Mo2IrSi3 (space group P4/mmm), +3% biaxial strain in the (110) plane by BEEF-vdW (remark: without LO-TO splitting) → top zone-centre optical mode 342 cm⁻¹